rhombohedral Ga2 N5 Sc1 Y2 in No. 160 / HSE06 / volume 14.6 Å3/atom